Computed values

r2SCAN+rVV10 gives a-Si₀.₆₃Al₀.₃₇O₁.₂₃N₀.₃₉ (remark: a learned potential made the glass) a density of 2.685 g/cm³, a Young modulus of 129 GPa, a mean coordination of the cations of 4.09, a bond length (mean) of 1.721 Å and an energy of formation ΔE_f of -2.51 eV per atom.
r2SCAN+rVV10 gives a-SiO₂-K₂O (molar ratio 82.4:17.6) (remark: a learned potential made the glass) a density of 2.267 g/cm³, a Young modulus of 41.1 GPa, a mean coordination of the cations of 4.83, a bond length (mean) of 2.169 Å and an energy of formation ΔE_f of -2.84 eV per atom.
r2SCAN+rVV10 gives a-Al₀.₆₅Si₀.₃₅O₀.₈N₀.₅₈ (remark: a learned potential made the glass) a density of 3.020 g/cm³, a Young modulus of 177 GPa, a mean coordination of the cations of 4.23, a bond length (mean) of 1.797 Å and an energy of formation ΔE_f of -2.27 eV per atom.
r2SCAN gives amorphous Co₇₄B₁₇Hf₉ alloy (remark: a learned potential made the glass) a density of 9.467 g/cm³, an average coordination number of 12.1, a bond length (mean) of 2.477 Å and an energy of formation ΔE_f of -0.0448 eV per atom.